{"formula": "BaSrNbTiO6", "sg": "P4/nmm", "xc": "PBEsol", "formation energy [eV/atom]": -3.1}
{"formula": "Li8SeS3O16", "sg": "P1", "xc": "PBEsol", "formation energy [eV/atom]": -1.9}
{"formula": "WTeMo2O12", "sg": "I4mm", "xc": "PBE", "formation energy [eV/atom]": -1.7}
{"formula": "Pt3PdBi8", "sg": "R-3", "xc": "PBE", "formation energy [eV/atom]": -0.2}
{"formula": "In2GaAsP2", "sg": "Cc", "xc": "PET-OMAD-S (machine-learned potential)", "formation energy [eV/atom]": -0.3}
{"formula": "HfPtSi2", "sg": "Pmn2_1", "xc": "MACE-MPA-0 (machine-learned potential)", "formation energy [eV/atom]": -0.6}
{"formula": "MgPb4SnSe6", "sg": "P2/m", "xc": "PET-OMAD-S (machine-learned potential)", "formation energy [eV/atom]": -0.6}
{"formula": "SnPtS4", "sg": "P2/m", "case": "nanosheet, thickness 1 layer", "xc": "r2SCAN+rVV10", "remark": "doubtful: it includes the strain energy of another functional's geometry", "formation energy [eV/atom]": -0.5}
{"formula": "Ag3In", "sg": "P-3m1", "xc": "PET-OMat-S (machine-learned potential)", "formation energy [eV/atom]": 0.0}
{"formula": "CaReH9", "sg": "P6_3/mmc", "xc": "r2SCAN", "remark": "doubtful: it includes the strain energy of another functional's geometry", "formation energy [eV/atom]": -0.3}
{"formula": "Ti4CrMoN6", "sg": "C2/m", "xc": "MACE-MPA-0 (machine-learned potential)", "formation energy [eV/atom]": -1.3}
{"formula": "Sn4S6TeSe", "sg": "Pm", "xc": "PET-OMAD-S+D3(BJ) (machine-learned potential)", "formation energy [eV/atom]": -0.5}
{"formula": "Ge3CSi16", "sg": "P1", "xc": "SevenNet-l3i5 (machine-learned potential)", "formation energy [eV/atom]": 0.1}
{"formula": "VSnS2Se2", "sg": "Pm", "case": "nanosheet, thickness 1 layer", "xc": "PBE+D3(BJ)", "formation energy [eV/atom]": -0.4}
{"formula": "Cr2GaC MAX phase", "sg": "P6_3/mmc", "xc": "PBEsol", "formation energy [eV/atom]": -0.2}
{"formula": "K3NbSe4", "sg": "R3c", "xc": "r2SCAN+rVV10", "remark": "doubtful: it includes the strain energy of another functional's geometry", "formation energy [eV/atom]": -1.3}